Compound & Space group & System & Method & Remark & Result \\
\hline
ordered Li$_{2}$S$_{0.5}$Se$_{0.5}$ & #123 & (101) slab, 13.4 Å slab & PBEsol & - & computed E$_{g}$ (direct) 3.191 eV \\
Ca$_{2}$Pd & #189 & - & PBEsol & - & density of states within about 0.2 eV of the Fermi energy 0.483 states/eV per atom; Voigt–Reuss–Hill shear modulus 17.77 GPa; E$_{VRH}$ 46.69 GPa; elastic stiffness constant C$_{11}$ 61.50 GPa; elastic stiffness constant C$_{12}$ 32.90 GPa; elastic stiffness constant C$_{13}$ 33.37 GPa \\
ordered ZnS$_{0.25}$Se$_{0.5}$Te$_{0.25}$ & #38 & Hg-for-Zn substitution ($\mathrm{Hg_{Zn}}$) (next to 2 Se and 2 Te), 1 out of 16 & TPSSh & - & computed largest energy gap near the Fermi level 1.184 eV; computed highest occupied to lowest unoccupied eigenvalue gap 1.184 eV \\
ZrPt$_{6}$Zn$_{5}$ & #12 & - & PBEsol & - & density of states within about 0.4 eV of the Fermi energy 0.255 states/eV per atom \\
W2Cr & Cmcm & (001) surface, 8.7 Å film & PBEsol & - & E$_{vac}$ − E$_{F}$ 4.92 eV \\
Ag5Zn2Ga4 & P-1 & neutral Ag vacancy (site 3 of 3), 33-atom cell & HISS & - & density of states within about 0.4 eV of the Fermi energy 0.226 states/eV per atom \\
Sr$_{2}$LaInTe$_{4}$ & #10 & neutral Te vacancy ($\mathrm{V_{Te}}$) (next to 1 In, 2 La and 3 Sr), 32-atom supercell & r²SCAN+rVV10 & doubtful: the moment doesn't fit the electron count, so bands are partly filled on this k-mesh & total magnetization of the cell 0.817 μB; largest local magnetic moment (spin contribution) 0.112 μB \\
SrAu2AgAl2 & P-3m1 & (10-10) surface, 11.5 Å film & HSE06 & - & density of states within about 0.2 eV of the Fermi energy 0.328 states/eV per atom \\
NbCrN & P4/nmm & Se substituting for N, 1 in 8 & HSE06 & - & density of states within about 0.4 eV of the Fermi energy 0.284 states/eV per atom \\
ordered CdSe$_{0.75}$Te$_{0.25}$ & #7 & - & r²SCAN & - & cell length a 8.451 Å; b-axis lattice constant 7.641 Å; c-axis lattice parameter 8.446 Å \\
Ru4NiAl2Ge3 & Cm & - & r²SCAN & - & V/N 13.2 Å³ per atom \\
Zn2Cd4S5Se & P1 & - & PBEsol & - & formation enthalpy -0.68 eV atom⁻¹ \\